Calculations on the aqueous cleavage of the Si-Si bond of Si(SiH3)2F-SiH3 (a cluster model of silicon) by NH2O⁻ (3 further explicit waters, etchant at 1 mol/L, an alternative to the lowest path found, associative path) with LC-ωPBE-D3(BJ)/SMD//B3LYP-D4 (remark: this method missed its lab check; rough, as a constrained structure stands in for a saddle) yield a Gibbs energy of activation at 25 °C taken as the largest increase from the reactants or any preceding minimum of 99.2 kJ/mol.
Calculations on an In atom (bonded to 6 O; 2.81 Å from the defect) at interstitial H (charge -1; as H on metal; nearest metals In at 1.8 Å, In at 1.9 Å, In at 2.8 Å, Ga at 3.1 Å and In at 3.5 Å) in amorphous In-Ga-Zn oxide (In:Ga:Zn = 5:1:6) with r2SCAN meta-GGA (remark: such values missed their lab check, which had only other elements; a learned potential made the glass; usually not the lowest form at this charge; includes a lasting rearrangement of the glass) yield a C_Q(¹¹⁵In) of -112 MHz and a η$_Q$ of 0.23.
Calculations on an O atom (of a hydroxyl; neighbours Ga at 1.91 Å (which has 4 O), Zn at 2.02 Å (4 O), In at 2.53 Å (5 O); H at 0.975 Å; 0.98 Å from the defect) at interstitial H (charge +1; as a hydroxyl; nearest metals Ga at 2.4 Å, Zn at 2.5 Å, Ga at 2.9 Å, In at 3.0 Å and In at 3.0 Å) in amorphous multicomponent oxide with In, Ga and Zn cations in a mole ratio of 1:3:2 (1 eV broadening applied, energy calibrant: measured ZnO peak) with r2SCAN with half a core hole (remark: not checked against measurements; a learned potential made the glass) yield an O K-edge peak absorption cross section (single peak) of 1.84 Mb.
Calculations on the ReCl$_5$ + SiH$_2$I$_2$ → ReCl$_4$I + SiH$_2$ClI ligand-exchange transition state in the gas phase (S = 1 pathway) with ωB97X-V yield a breaking rhenium–chlorine bond distance of 2.52 angstrom, a Re-Cl Mayer bond order (breaking bond) of 0.55, a breaking silicon–iodine bond distance of 2.79 angstrom, a Si-I Mayer bond order (breaking bond) of 0.62, a length of the developing rhenium–iodine bond of 2.77 angstrom and a Mayer bond order of the forming Re-I bond of 0.72.
Calculations on a Co$_{Ti}$ center in rutile TiO$_2$ [P4$_2$/mnm] (charge -2, spin 3/2, about D2h symmetry, nucleus: O with 2 Ti at 1.87 to 1.88 Å and 1 Co at 2.05 Å, 2.05 Å from the atom with the most spin, mean of 2 alike) with HSE06 hybrid DFT yield a ¹⁷O A-tensor eigenvalue of smallest magnitude of -11.3 MHz, a ¹⁷O HFC principal value A$_{ii}$ (second largest in magnitude) of -12.6 MHz, a largest-magnitude principal value of the ¹⁷O hyperfine tensor of -15.8 MHz and a core correction A$_{1c}$ to the ¹⁷O Fermi-contact hyperfine coupling of 0.59 MHz.
Calculations on gaseous WCl5 (name: tungsten pentachloride) with G0W0@ωB97X-D3(BJ)//ωB97X-D3(BJ) (remark: not checked against measurements) yield an electron binding energy of occupied level 7, numbered downward from the highest with degenerate levels taken together of 13.4 eV, an electron binding energy of occupied level 8, numbered downward from the highest with degenerate levels taken together of 13.9 eV, an electron binding energy of occupied level 9, numbered downward from the highest with degenerate levels taken together of 14.3 eV, an electron binding energy of occupied level 10, numbered downward from the highest with degenerate levels taken together of 14.5 eV, an electron binding energy of occupied level 11, numbered downward from the highest with degenerate levels taken together of 14.7 eV and an electron binding energy of occupied level 12, numbered downward from the highest with degenerate levels taken together of 15.3 eV.
With optB88-vdW on rev-vdW-DF2 geometries, we obtain for an ordered monolayer of the alkyne C8H6 (R-C≡CH → RCC* + ½ H2, R = phenyl) on Ta(110) (clean surface) (molecular coverage 5.21 nm⁻², 2 per periodic cell) (remark: this kind of calculation missed its lab check; such changes were mostly too negative; noisy by about 0.05 eV) a ΔΦ of -0.80 eV.
Calculations on the ligand transfer F* + AlCl3 → Cl* + AlFCl2, which hands Cl to a top Hf atom (originally bonded to 6 F) on HfF$_4$(100) (1.52 nm^2 surface supercell) with transition-state theory on RPBE//r2SCAN+rVV10 (remark: r2SCAN+rVV10 missed its lab check on barriers; the products lie above the transition state) yield a lg(k/s⁻¹) at 150 °C, reactant already adsorbed of 8.0, a lg(k/s⁻¹) at 250 °C, reactant already adsorbed of 8.7 and a lg(k/s⁻¹) at 350 °C, reactant already adsorbed of 9.2.